{"compound": "CuSb2GaSe5", "space_group": "P3m1", "system": "sheet, 1 layer", "method": "GGA-PBE", "average DOS within approximately ±0.2 eV of the Fermi level [states/eV per atom]": 0.202}
{"compound": "BiSbSeTe2", "space_group": "P-1", "system": "neutral Sb vacancy, 30-atom cell", "method": "HSE", "computed widest DOS gap near the Fermi level EF [eV]": 0.715, "highest spin magnetic moment among all atomic sites [μB]": 0.205}
{"compound": "hexagonal Na3Sb", "space_group": "P63/mmc", "system": "(10-10) surface, 9.2 Å film", "method": "revPBE", "electron work function [eV]": 3.0}
{"compound": "NiCoGeSi", "space_group": "#31", "system": "Si_Ge^0 center, 32-atom cell, chemical potentials of the pure elements", "method": "GGA-PBE", "remark": "doubtful: it includes the strain energy of another functional's geometry", "defect formation energy [eV]": -0.7}